Simulation summary

oxygen vacancy near the a-HfO<sub>2</sub>/a-In<sub>2</sub>O<sub>3</sub> interface, 2.0 Å into the amorphous HfO2 from interface 1, total charge +1, reaction: H in the O vacancy → the vacancy + H on a nearby anion by r2SCAN + transition-state theory with a kT/h prefactor (remark: one path at one site in one model; the products have a lower arrangement; not checked against measurements) → base-10 logarithm of the reverse rate constant (s⁻¹) including zero-point energy at 125 °C 4.1, base-10 logarithm of the reverse rate constant (s⁻¹) including zero-point energy at 400 °C 8.0
RhI<sub>3</sub>* on the Si-terminated RhSi(011) surface (MnP structure type, axes b < a < c) by detailed balance with unit sticking on r2SCAN+rVV10//rev-vdW-DF2 (remark: the same calculation in rev-vdW-DF2 missed its lab check on binding energies) → log10 of the thermal desorption rate constant k<sub>des</sub> in s⁻¹ at 200 °C -39.0, log10 of the thermal desorption rate constant k<sub>des</sub> in s⁻¹ at 300 °C -29.1, log10 of the thermal desorption rate constant k<sub>des</sub> in s⁻¹ at 400 °C -22.1
w-GaN:(Zn,O) with Zn substituting 4.17% of cations and O substituting 4.17% of anions, stress-free, one quasi-random Ga46Zn2N46O2 cell by HSE06 (remark: not checked against measurements) → a 3.189 Å, lattice constant c 5.181 Å
hafnium nitride (Fm-3m), cleavage along the (110) plane, with a stepped cut in a cell of 4.52 × 6.40 Å by r2SCAN (remark: not checked against measurements; r2SCAN probably overstates the clean faces' magnetism) → relaxed work of separation W<sub>sep</sub> for the lowest-energy structure found with r2SCAN (both surfaces combined) 4.63 J/m2
ligand redistribution Ga(CH<sub>3</sub>)<sub>3</sub>(g) + TiCl<sub>4</sub>(g) → Ga(CH<sub>3</sub>)<sub>2</sub>Cl(g) + Ti(CH<sub>3</sub>)Cl<sub>3</sub>(g) by ωB97M-V//ωB97X-D3(BJ) → Eckart tunneling coefficient of the highest-lying transition state at 100 °C 1, Eckart tunneling coefficient of the highest-lying transition state at 200 °C 1, Eckart tunneling coefficient of the highest-lying transition state at 300 °C 1, Eckart tunneling coefficient of the highest-lying transition state at 400 °C 1
isolated neutral Ge–Sb diatomic system, lowest electronic state found by scalar-relativistic r2SCAN → highest occupied molecular orbital energy at a separation of 0.3 Å -2.31 eV, highest occupied molecular orbital energy at a separation of 0.35 Å -2.32 eV, highest occupied molecular orbital energy at a separation of 0.4 Å -1.19 eV, highest occupied molecular orbital energy at a separation of 0.45 Å -2.51 eV, highest occupied molecular orbital energy at a separation of 0.5 Å -2.34 eV, highest occupied molecular orbital energy at a separation of 0.6 Å -2.38 eV
NiCl2(10-14), reaction Ni* + en(g) → Ni(en)* (en = ethylenediamine) at a top Ni atom (originally bonded to 5 Cl), 1.44 nm² cell by ωB97M-V//r2SCAN+rVV10 (remark: not checked against measurements) → ΔE<sub>rxn</sub> for the ligand-uptake step -2.23 eV
amorphous In-Ga-Zn-O (In:Ga:Zn = 3:1:2), In atom (bonded to 6 O; 3.96 Å from the defect) at an O vacancy (charge 0; the missing O was bonded to 2 In and 1 Ga; nearest metals In at 1.7 Å, In at 1.9 Å, Ga at 2.3 Å, In at 3.3 Å and In at 3.7 Å) by r2SCAN (remark: not checked against measurements; a learned potential made the glass; it may ionize in a larger cell; with the core hole its sign may differ) → initial-state In 1s core-level binding energy shift relative to the In average in the defect-free film -0.19 eV, initial-state chemical shift of the In 1s XPS binding energy from the same atom's defect-free value -0.09 eV
bare CoSi2(111), ending in a Si-Co-Si trilayer, Si atom (bonded to 2 H and 2 I) of intact adsorbed SiH2I2, coverage 0.91 per nm² by RPBE ΔSCF on r2SCAN+rVV10 geometries (remark: its lab check passed, but had no case like this; at best metastable, as a reacted form is lower) → silicon 2p3/2 electron binding energy below the Fermi level after calibration against a single experimental peak 100.95 eV, Si 2p3/2 core-level shift with respect to the substrate line 1.45 eV
baddeleyite-type hafnium oxide, Hf interstitial, charge +4, atom: Hf with 7 O at 1.96 to 2.36 Å and 1 Hf at 2.67 Å, bonded to the defect's own Hf by HSE06 ΔSCF on r2SCAN geometries (remark: such values missed their lab check, which had only other elements; the frozen core may make Hf's shifts 10 to 20% too large) → Hf 4f core-electron binding energy shift (ΔCEBE) relative to the pristine lattice 0.98 eV
otherwise clean adatom-terminated Si(111)(2×2), reaction H* + H* → H2(g) (recombinative desorption) at an adatom and the nearest rest atom (Si-H and Si-H), 1.54 nm² cell by transition-state theory on RPBE//r2SCAN+rVV10 (remark: r2SCAN+rVV10 missed its lab check on barriers) → log10[k(400 °C)/s⁻¹] -2.4, log10[k(600 °C)/s⁻¹] 1.3, log10[k(800 °C)/s⁻¹] 3.6, log10[k(1000 °C)/s⁻¹] 5.2
amorphous Al2O3 between TiN(001) electrodes, Al atom (bonded to 6 O at 1.87 to 2.19 Å; 3.9 Å into the amorphous Al2O3 from the electrode's outer plane) in a stack by PBEsol ΔSCF on r2SCAN geometries (remark: atoms' shifts narrowly missed their lab check; one small model of the interface; the stack has a lower, rebuilt form; the oxide's binding energies are probably too high) → Al 2p CEBE (zero at E<sub>F</sub>, scale calibrated to one measured line) 75.92 eV
Ga–As bond oxidation in GaCl<sub>2</sub>(H<sub>2</sub>O)-AsH<sub>2</sub> (GaAs cluster model) by aqueous Br<sub>2</sub>, 3 further explicit waters, etchant at 1 mol/L, multistep oxidation by ωB97M-V/C-PCM//B3LYP-D4 (remark: this method missed its lab check; in ωB97M-V/SMD it lies below a neighboring minimum, so is no barrier from that side; includes the metal's uptake of water; the metal may hold too few waters) → relative Gibbs energy of TS5 (H transfer, 25 °C, separated reactants = 0) -104.7 kJ/mol
solid C8H12O8Si (SMILES CC(=O)O[Si](OC(C)=O)(OC(C)=O)OC(C)=O), molecular crystal, space group P-421c, 2 formula units per primitive cell by r2SCAN+rVV10//rev-vdW-DF2 (remark: the same calculation in rev-vdW-DF2 missed its lab check on differences between like compounds) → static-lattice sublimation energy 137.4 kJ/mol, molar enthalpy of sublimation at T = 298 K 132.2 kJ/mol
interstitial Cl in amorphous InGaZnO4, at a site where it rests at charge -1 as a chloride ion, with Cl bonded to Ga at 2.59 Å, Zn at 2.60 Å, In at 2.65 Å, In at 2.86 Å, Fermi level at the conduction band minimum, against ½Cl2 by DD-PBE0 (remark: a learned potential made the glass; not checked against measurements; one site in one model) → E<sub>f</sub> (q = -1) 0.01 eV
reaction Mo((CH3)3CNH)(NH3)* → Mo((CH3)3CN)(NH3)* + H* on Mo/N-terminated β-Mo2N(001) by RPBE//rev-vdW-DF2 (remark: the program warned about an electronic state; the barrier may be too low, as DFT didn't follow the whole path) → barrier height from the adsorbed reactant to the transition state 1.17 eV
SiMe4 adsorbed on hydroxylated monoclinic ZrO2(-111), with 4.5 bridging OH per nm², coverage 0.75 per nm², intact by RPBE-D3//r2SCAN+rVV10 (remark: not checked against measurements) → adsorption energy, defined as E(adsorbate/surface) − E(surface) − E(free adsorbate) -0.62 eV
a-WO<sub>3</sub> with 4.1 OH/nm² (W native oxide model), reaction O-H* + Ru(acac)2(CO)2 → O-Ru(acac)(CO)2* + Hacac (Ru(acac)2(CO)2 = bis(acetylacetonato)dicarbonylruthenium), 1.46 nm² cell by r2SCAN+rVV10 (remark: this method missed its lab check on barriers; a higher saddle may lie on the way; one patch of a glass that a learned potential made; the saddle covers only part of the step) → E<sub>a</sub> from the adsorbed state 0.87 eV, apparent activation energy relative to the separated reactants -0.39 eV
formation of the CO⁺/IrI⁻ ion pair in electron collisions with free IrI(CO) molecules by r2SCAN-D4//ωB97X-D3(BJ) (remark: not checked against measurements; a ground state's spin is unsure) → thermochemical reaction threshold ΔE(0 K) 14.62 eV
F/InP(110) with 8.2 F atoms nm⁻² adsorbed on the originally clean surface, reaction F(g) → F(surface), 1.47 nm² cell by r2SCAN+rVV10 (remark: this method missed its lab check on metals; a rebuilt layer, which a real surface needn't reach) → mean reaction energy between zero coverage and this coverage -4.38 eV
CoSiTa (Pnma), r2SCAN structure, axes b < a < c by r2SCAN + Boltzmann transport with a constant relaxation time (remark: this method missed its lab check on Hall coefficients for a constant mean free path; the mean Hall coefficient's sign depends on the scattering that is assumed) → 295 K ordinary Hall coeff. (low field, B along a, − for electrons, + for holes) -39.9 ×10⁻¹⁰ m³/C, low-field Hall coefficient R<sub>0</sub> for H ∥ b at T = 295 K 0.111 ×10⁻¹⁰ m³/C, R<sub>H</sub> (ordinary, B → 0, B ∥ c, T = 295 K, negative if electron-like) -5.75 ×10⁻¹⁰ m³/C, direction-averaged initial slope dρ_H/dB of the ordinary Hall resistivity at 295 K (negative if electron-like) -15.2 ×10⁻¹⁰ m³/C
an S vacancy near the interface of amorphous HfO2 on monolayer WS2, 1.5 Å into the monolayer WS2 from interface 2, at a site bonded to 3 W, Fermi level at the VBM of monolayer WS2, against orthorhombic S8 by HISS (remark: one site in one model; not checked against measurements) → E<sub>f</sub> (q = 0) 3.29 eV, E<sub>f</sub> (q = -1) 4.78 eV, E<sub>f</sub> (q = -2) 7.06 eV
gas-phase reaction Nb(NtBu)(NEt2)3 → Nb(NtBu)H(NEt2)2 + EtN=CHMe by transition-state theory on r2SCAN-D4//PBE0-D3(BJ) (remark: not checked against measurements; the saddle lies below the separated products) → log10 k∞ (s⁻¹) at 200 °C -5.2, log10 k∞ (s⁻¹) at 300 °C -2.0, log10 k∞ (s⁻¹) at 400 °C 0.3
the gas-phase ion-pair formation e⁻ + AlH2(SiMe3) → AlH2⁻ + SiMe3⁺ + e⁻ by CCSD(T)//ωB97X-D3(BJ) (remark: not checked against measurements) → thermochemical reaction threshold ΔE(0 K) 8.09 eV